[r2SCAN with HSE06 band edges] orthorhombic lanthanum scandate (space group Pnma), oxygen vacancy defect, 4c site (0.47, 0.25, 0.6), most favorable growth conditions for this defect (remark: further charges may be stable): formation energy (EF = Eg/2) = -0.96 eV